Computed values

With DFT-HSE06, we obtain for a sheet of MgSbSe3 (R-3) (2 layers) an electron affinity (EA) of 4.73 eV.
With DFT-PBEsol, we obtain for In<sub>3</sub>P<sub>2</sub>As (I-4m2) a theoretical maximum bandgap in the neighbourhood of the Fermi energy of 0.214 eV and a theoretical E<sub>gap</sub> (HOMO-LUMO) of 0.214 eV.